DFT results

We ran G₀W₀@HSE06 on Ge1 Ni1 O3 (R-3) and found that its least direct gap within one spin by G0W0 from HSE06 is 5.66 eV, its splitting of the conduction edge between the spins by G0W0 from HSE06 is 0.00 eV, its band gap by G0W0 from HSE06 is 5.59 eV and its splitting of the valence edge between the spins by G0W0 from HSE06 is 0.00 eV.
We ran G₀W₀@HSE06 on O13 Ti8 (R-3) and found that its least direct gap within one spin by G0W0 from HSE06 is 2.02 eV, its splitting of the conduction edge between the spins by G0W0 from HSE06 is 0.00 eV, its band gap by G0W0 from HSE06 is 2.02 eV and its splitting of the valence edge between the spins by G0W0 from HSE06 is 0.00 eV.